Computed values

r²SCAN run on AlN (P63mc), wurtzite-type, stretched along [2-1-13] with transverse and shear stresses relaxed to zero finished: separation of the aluminum–nitrogen neighbours most extended by the load at 12.5% applied tensile strain = 1.995 angstrom, separation of the aluminum–nitrogen neighbours most extended by the load at 15% applied tensile strain = 2.021 angstrom, separation of the aluminum–nitrogen neighbours most extended by the load at 17.5% applied tensile strain = 2.049 angstrom, separation of the aluminum–nitrogen neighbours most extended by the load at 20% applied tensile strain = 2.080 angstrom, separation of the aluminum–nitrogen neighbours most extended by the load at 22.5% applied tensile strain = 2.115 angstrom, separation of the aluminum–nitrogen neighbours most extended by the load at 24.2% applied tensile strain = 2.141 angstrom